First-principles data

At the r²SCAN level, trigonal Mo2Al3 [P-3m1, No. 164] shows a G-modulus of 49 GPa and an elastic modulus of 131 GPa. At the r²SCAN level, hexagonal EuAgP [P63/mmc, No. 194] shows a G-modulus of 39 GPa and an elastic modulus of 97 GPa.